DFT results

Calculations on the Fe<sub>i</sub> defect in baddeleyite-type hafnia (charge +2, spin 2, about Ci symmetry, nucleus: Hf with 7 O at 2.03 to 2.24 Å, 3.79 Å from the atom with the most spin, mean of 2 alike) with PBEsol on HSE06 geometries (remark: hardly checked against measurements for such a metal; the isotropic part lacks core polarization) yield an isotropic component of the ¹⁷⁷Hf hyperfine tensor of 2.09 MHz and a dipolar ¹⁷⁷Hf hyperfine coupling constant T (A∥ = a<sub>iso</sub> + 2T) of 0.30 MHz.
Calculations on NiAl(110) (Al/Ni termination) with an N,N'-dimethylacetamidinate adlayer (0.94 nm² cell, Me-amd: N,N'-dimethylacetamidinate) with r2SCAN+rVV10//rev-vdW-DF2 (remark: not checked against measurements) yield an E<sub>f</sub>/adsorbate (mean) at 1.1 per nm², gas references CH<sub>4</sub>, NH<sub>3</sub> and H<sub>2</sub> of 3.71 eV, an E<sub>f</sub>/adsorbate (mean) at 2.1 per nm², gas references CH<sub>4</sub>, NH<sub>3</sub> and H<sub>2</sub> of 3.76 eV, an E<sub>f</sub>/adsorbate (mean) at 3.2 per nm², gas references CH<sub>4</sub>, NH<sub>3</sub> and H<sub>2</sub> of 3.91 eV and an E<sub>f</sub>/adsorbate (mean) at 4.3 per nm², gas references CH<sub>4</sub>, NH<sub>3</sub> and H<sub>2</sub> of 4.31 eV.
Calculations on SiF<sub>4</sub>-adsorbed α-cristobalite SiO<sub>2</sub> (101) surface, 4.9 single silanol groups/nm² (coverage 0.61 per nm², intact) with r2SCAN+rVV10 yield a minimum nonbonded Si(ads)···O(surf) distance of 3.00 angstrom and a largest change in silicon-fluorine bond length on adsorption of 0.004 angstrom.
Calculations on Be on Mg's site in MgO [Fm-3m] with r2SCAN with HSE06 band edges + a polaron self-interaction correction (remark: such peaks were too low in GaN) yield a PL peak position for radiative electron capture by the +1 charge state of 4.44 eV.
With r²SCAN, we obtain for V<sub>O</sub>–V<sub>O</sub> in tetragonal hafnium orthosilicate [#141] (in its lowest form at each charge) (remark: not checked against measurements) an algebraically smallest eigenvalue of P<sub>ij</sub>, the elastic dipole tensor, in the +4 charge state with E<sub>F</sub> at the valence-band edge (positive if the crystal expands) of 0.9 eV, an intermediate principal value of the elastic dipole tensor (positive = expansive) for charge state +4, Fermi level at the VBM of 5.9 eV and a P<sub>1</sub> in the +4 charge state for E<sub>F</sub> = E<sub>v</sub> (elastic dipole principal values ordered P<sub>1</sub> ≥ P<sub>2</sub> ≥ P<sub>3</sub>, positive for dilatation of the crystal) of 15.1 eV.
Calculations on wurtzite AlN co-doped with Ca (16.7% of cation sites) and Ti (16.7% of cation sites) ((0001) film at 0% biaxial strain, one quasi-random Al32Ca8Ti8N48 cell) with GGA-PBEsol (remark: not checked against measurements) yield a v<sub>L</sub> along c at constant D of 8.57 km/s.
Calculations on Ti(CH3NCH2)(N(CH3)2)Cl2 adsorbed on Al-terminated γ-TiAl(110) with rev-vdW-DF2 yield a sum of net atomic Bader charges over the adsorbate of -2.45 e, an adsorption-induced work function change at a coverage of one adsorbate per 1.37 nm² of -0.28 eV and a harmonic ν<sub>max</sub> of the adsorbate of 3039 1/cm.
Calculations on a single Co atom on unsupported monolayer hexagonal BN with one B vacancy at 6% equibiaxial tensile strain with r2SCAN+rVV10 (remark: not checked against measurements; the atom falls into the opening, which then holds it; leaving the opening costs more) yield a penetration barrier through the sheet from the landing site of 0.00 eV.
With optB88-vdW//r2SCAN+rVV10, we obtain for the reaction Ta(NMe2)5 → C10H29N5Ta* + H* (by C-H scission; Ta(NMe2)5 = pentakis(dimethylamido)tantalum) at a full inhibitor layer of butanethiol (bound by BuSH → C4H9S* + ½ H2; 6.1 per nm²), less one molecule per cell, on Cu(111) (clean surface) (1.48 nm² cell) (remark: not checked against measurements; a surface atom is drawn up, over an unknown barrier; from a constrained structure, not a true saddle) a transition-state energy relative to the separated reactants of 2.33 eV, an activation energy from the adsorbed state of 3.13 eV and a change in transition-state energy on inhibition, inhibited minus uninhibited, most favourable site on each surface of 2.92 eV.
With HSE06 (relaxed in HSE06), we obtain for interstitial O in amorphous InGaZnO<sub>4</sub> (cooling rate of 270 × 10¹² K/s) (at a site where it rests at charge 0 as a peroxide ion, with O bonded to Zn at 1.94 Å, Zn at 1.98 Å, and O bonded to Zn at 1.93 Å, In at 2.15 Å) (remark: a learned potential made the glass; not checked against measurements, and a related check on crystals missed; one site in one model) an acceptor level (0/-) below E<sub>c</sub> of 0.69 eV, a double acceptor level (-/2-) below E<sub>c</sub> of 0.77 eV, a transition level (0/2-) above E<sub>v</sub> of 1.70 eV, an acceptor level (0/-) above E<sub>v</sub> of 1.74 eV and a double acceptor level (-/2-) above E<sub>v</sub> of 1.66 eV.
With HSE06-D3(BJ)//r2SCAN+rVV10, we obtain for the etch step (*Si)GeCl3 + HCl(g) → *SiH + GeCl4(g) (HCl breaking the last Ge-Si back bond; once the site has reacted with 2 Cl2) on Si0.5Ge0.5(100)-(2×1), with one Cl on each dimer atom (at a site where one Ge atom starts bonded to Cl at 2.17, Cl at 2.17, Cl at 2.17, Si at 2.52 Å, 1.22 nm² cell) (remark: r2SCAN+rVV10 missed its lab check on barriers; a barrierless path may exist; a higher saddle may lie on the way; includes the strain of a crowded layer; one random arrangement of the alloy; the saddle covers only a later part of the step; the saddle covers only part of the step) a transition-state energy relative to the adsorbed products of 2.61 eV.
Calculations on the reaction HfCp(NMe2)3 → C11H22HfN3* + H* (by C-H scission; HfCp(NMe2)3 = (cyclopentadienyl)tris(dimethylamido)hafnium) at a full inhibitor layer of iodoethane (bound by EtI → C2H4* + I* + ½ H2; 2.5 per nm²) on Ru(0001) (clean surface) (1.57 nm² cell) with r2SCAN+rVV10 (remark: not checked against measurements; an unconfirmed saddle) yield a transition-state energy relative to the separated reactants of -0.11 eV, an activation energy from the adsorbed state of 0.83 eV and a change in transition-state energy on inhibition, inhibited minus uninhibited, most favourable site on each surface of 2.94 eV.